amorphous InGaZnO4 quenched at 270 K/ps, O atom (bonded to 1 In, 1 Ga and 2 Zn at 1.87 to 2.19 Å), quenched structure 3, no defects; LAK on r²SCAN geometries (remark: such values missed their lab check; a learned potential made the glass); ¹⁷O C_Q -1.96 MHz
amorphous indium gallium zinc oxide with an atomic ratio of In:Ga:Zn = 2:1:2, O atom (bonded to 2 Ga and 2 Zn; 2.86 Å from the defect) at an O vacancy holding two H (charge 0; as two H on metals; the missing O was bonded to 3 In and 1 Ga; nearest metals Ga at 1.9 Å, In at 2.3 Å, In at 2.6 Å, In at 2.6 Å and Ga at 3.3 Å); HSE06 on r²SCAN geometries (remark: such values missed their lab check; a learned potential made the glass); ¹⁷O C_Q 2.46 MHz
a-InZnO (In:Zn = 1:5), O atom (bonded to 4 Zn; 3.47 Å from the defect) at interstitial H (charge +1; as a hydroxyl; nearest metals Zn at 2.4 Å, Zn at 2.5 Å, Zn at 2.6 Å, Zn at 2.6 Å and Zn at 2.7 Å); HSE06 on r²SCAN geometries (remark: such values missed their lab check; a learned potential made the glass; includes a lasting rearrangement of the glass; the sign means little, as η is near 1); ¹⁷O C_Q -0.96 MHz
amorphous Ga-Zn oxide (Ga:Zn = 1:1), O atom (bonded to 1 Ga and 3 Zn at 1.87 to 2.08 Å), defect-free, quenched sample 1; r²SCAN (remark: such values missed their lab check; a learned potential made the glass); ¹⁷O C_Q 3.04 MHz; asymmetry η_Q of the quadrupole coupling tensor 0.87
amorphous indium gallium zinc oxide with an atomic ratio of In:Ga:Zn = 1:1:2, O atom (bonded to 1 In, 1 Ga and 1 Zn at 1.89 to 2.06 Å), quenched structure 6, no defects; HSE06 on r²SCAN geometries (remark: such values missed their lab check; a learned potential made the glass); ¹⁷O C_Q 3.75 MHz
amorphous indium gallium zinc oxide with an atomic ratio of In:Ga:Zn = 10:1:1, O atom (bonded to 2 In and 1 Ga; 3.59 Å from the defect) at an O vacancy holding one H (charge -1; as H on metal; the missing O was bonded to 3 In; nearest metals Ga at 1.6 Å, In at 2.1 Å, In at 2.1 Å, In at 2.2 Å and In at 3.9 Å); HSE06 on r²SCAN geometries (remark: such values missed their lab check; a learned potential made the glass; it may ionize in a larger cell; metals trap two of the electrons, and in HSE06 such forms are almost never as stable as charge +1); ¹⁷O C_Q 4.76 MHz
amorphous indium gallium zinc oxide with an atomic ratio of In:Ga:Zn = 4:1:1, O atom (bonded to 1 In, 1 Ga and 2 Zn; 2.50 Å from the defect) at interstitial H (charge +1; as a hydroxyl; nearest metals Ga at 2.5 Å, In at 2.5 Å, In at 2.5 Å, Zn at 2.7 Å and In at 3.3 Å); LAK on r²SCAN geometries (remark: such values missed their lab check; a learned potential made the glass; the sign means little, as η is near 1); ¹⁷O C_Q 2.87 MHz
a-InGaO (In:Ga = 1:2), O atom (bonded to 2 In and 1 Ga at 1.82 to 2.11 Å), quenched structure 1, no defects; r²SCAN (remark: such values missed their lab check; a learned potential made the glass); ¹⁷O C_Q 5.00 MHz; asymmetry η_Q of the quadrupole coupling tensor 0.20